DFT results

orthorhombic Au₄Ag₄Sr₃ (space group Immm) was studied in r²SCAN, where its absorption cross section per particle volume (C_abs/V) for a small sphere immersed in water, 400 to 700 nm equals 32 μm²/μm³ and its absorption cross section per particle volume (C_abs/V) for a small sphere immersed in water, 700 to 1350 nm equals 7.8 μm²/μm³.